At the HSE06 hybrid DFT level, the (110) surface of intermetallic Nb$_5$Mo$_4$Ru [P4/mmm, No. 123] (4.5 Å film) shows a calculated bandgap of 0.0 eV. At the DFT-LDA level, tellurium incorporated on the gallium sublattice (TeGa) (site 1 of 2) in hexagonal Ga$_2$S$_3$ (1 in 12) (remark: doubtful: it includes the strain energy of another functional's geometry) shows a ΔE$_{sub}$ of 2.9 eV. At the r2SCAN meta-GGA level, InGa$_3$Al$_2$P$_3$Sb$_2$As [P1, No. 1] shows a directional harmonic mean hole mass ⟨1/m$_h$*⟩⁻¹ of 0.199 m0 and an energy of mixing ΔE$_{mix}$ (reference states: In$_4$Al$_2$P$_3$Sb$_2$As and Ga$_4$Al$_2$P$_3$Sb$_2$As, both in space group R3) of 15.51 meV per atom. According to DFT-LDA, the (010) surface of Cd$_4$ZnSeTe$_4$ [Cm, No. 8] (4.5 Å film) has an ionization potential of 5.6 eV. According to DD-RSH-CAM, a neutral vacancy on the selenium sublattice (VSe) (next to 3 Mo) in WMo$_3$S$_4$Se$_4$ [P$\bar{6}$m2, No. 187] (36-atom cell) has a calculated max. energy gap near E$_F$ of 0.812 eV and a calculated gap between the highest occupied and lowest unoccupied levels of 0.812 eV. At the DFT (PBEsol) level, Zr substituting for Ta in TaMoAs4 [Cm] (1 in 6) shows a D(E) averaged from about 0.4 eV below to about 0.4 eV above E$_F$ of 0.400 states/eV per atom. According to HSE06 hybrid DFT, Ba$_2$ThCu$_2$Se$_5$ (barium thorium copper selenide) [C2/m, No. 12] has a formation energy from the elements of -1.7 eV atom⁻¹. At the r2SCAN meta-GGA level, a neutral Te vacancy in KAcSeTe [R3m] (28-atom cell, from the pure elements) shows a formation enthalpy of 4.4 eV. According to DFT (PBEsol), the (111) surface of Mg2Si [Fm-3m] (3.7 Å film) has an ionization potential of 3.6 eV. According to r2SCAN meta-GGA, zinc incorporated on the scandium sublattice (ZnSc) (site 1 of 3) in InSc$_3$O$_6$ (indium scandium oxide) [Cm, No. 8] (16.7% Zn) has a unit-cell edge length a of 11.79 angstrom, a unit-cell edge length b of 3.205 angstrom, a c lattice constant of 6.860 angstrom, an average distance from the dopant site to its 6 nearest neighbors of 2.193 angstrom and a ΔV/V (per-atom volumes) of -0.277 %. At the DFT (PBEsol) level, the (001) surface of Y$_2$CoAl$_4$Ge$_2$ (yttrium cobalt aluminum germanide) [I4/mmm, No. 139] (9.7 Å film) shows a work function Φ of 2.8 eV. At the DFT (PBEsol) level, a neutral nickel-on-magnesium antisite (NiMg) in MgCu4Sn-type MgPrNi$_4$ (24-atom cell) shows a D(E) averaged from about 0.4 eV below to about 0.4 eV above E$_F$ of 1.906 states/eV per atom, a near-E$_F$ spin polarization of 69.28 %, a total spin magnetic moment of the cell of 3.135 μB and a largest local magnetic moment (spin contribution) of 1.590 μB. According to DFT-LDA, the (010) surface of intermetallic Fe$_5$Ga [C2/m, No. 12] (8.0 Å film) has a D(E) averaged from about 0.2 eV below to about 0.2 eV above E$_F$ of 0.988 states/eV per atom, a near-E$_F$ spin polarization of -29.16 % and a largest local magnetic moment (spin contribution) of 2.477 μB. According to HSE06 hybrid DFT, the (11-20) surface of GaBN2 [P3m1] (4.3 Å film) has a calculated smallest valence-to-conduction band gap at the same k-point of 2.811 eV. At the EV93 level, the (010) surface of intermetallic AuNi$_3$Sn$_3$ [Cm, No. 8] (8.0 Å film) shows a D(E) averaged from about 0.2 eV below to about 0.2 eV above E$_F$ of 0.640 states/eV per atom. According to r2SCAN+D3(BJ)-ATM, HfTi$_2$VO$_8$ (hafnium titanium vanadium oxide) [Cm, No. 8] has a largest local magnetic moment (spin contribution) of 0.799 μB. According to HSE06 hybrid DFT, NaLiInGaS$_4$ [I$\bar{4}$, No. 82] (remark: doubtful: the cell and its end members may not have kept one structure) has an energy of mixing ΔE$_{mix}$ (reference states: Li$_2$InGaS$_4$ and Na$_2$InGaS$_4$, both in space group I$\bar{4}$) of 24.69 meV per atom. According to DFT (PBEsol), intermetallic AlIn [Pmma, No. 51] has a mean atomic volume of 21 A^3/atom. At the SevenNet-0 (machine-learned potential) level, ScGeTaO$_6$ [P4$_2$nm, No. 102] shows an elastic stiffness constant C$_{44}$ of 88.49 GPa, an isotropic Poisson ratio (VRH) of 0.288, a polycrystalline longitudinal elastic wave velocity v$_l$ of 7.066 km s⁻¹, an isotropic aggregate V$_S$ of 3.853 km s⁻¹ and a θ$_D$ from the mean sound velocity of 569.6 K. At the HSE06 hybrid DFT level, the (010) surface of Ga2AlBAs4 [Cm] (7.7 Å film) shows an ionization potential of 5.5 eV. According to DFT (PBEsol), a (010)-oriented film of intermetallic YPt$_2$In (about 9 Å thick (on the ordered crystal's own axes), with Ga for the outermost In) has a D(E) averaged from about 0.2 eV below to about 0.2 eV above E$_F$ of 0.490 states/eV per atom. According to DFT (PBEsol), ZrCoSi (zirconium cobalt silicide) [P2$_1$/m, No. 11] has a formation energy from the elements of -0.9 eV atom⁻¹. At the r2SCAN meta-GGA level, the (101) surface of intermetallic TaPt$_4$ [I4/m, No. 87] (13.3 Å film) shows a surface formation energy of 2.3 J/m2. According to r2SCAN meta-GGA, a neutral Cu-on-Bi antisite in BaCuBiTe3 [P-1] (36-atom cell, from the pure elements) has a formation enthalpy of 1.3 eV.